## reaction Al(N(CH3)2)(iPr-amd)* → Al(iPr-amd)* + N(CH3)2* on Al-terminated θ-CuAl2(001), iPr-amd: N,N'-diisopropylacetamidinate
rev-vdW-DF2 results
remark: this method puts whole depositions too far uphill
reaction energy (each species adsorbed separately): 0.44 eV

## the reaction CH2NH* → CH2* + NH* on Si-terminated Mo3Si(110)
RPBE//rev-vdW-DF2 results
remark: not checked against measurements
reaction energy (each species adsorbed separately): -0.12 eV

## Mo(111) surface reaction step N(CH₃)₂(s) + HCOOH(s) → HN(CH₃)₂(s) + HCOO(s), with (s) denoting an adsorbed surface species
r2SCAN+rVV10//rev-vdW-DF2 results
remark: not checked against measurements
reaction energy (each species adsorbed separately): -0.42 eV

## bare Co(0001) slab, reaction Ta(NMe2)5 → C10H29N5Ta* + H* (by C-H scission; Ta(NMe2)5 = pentakis(dimethylamido)tantalum), 0.84 nm² cell
RPBE//r2SCAN+rVV10 results
remark: not checked against measurements
reaction energy (from the separated reactants to the adsorbed products, with the surface annealed): 1.37 eV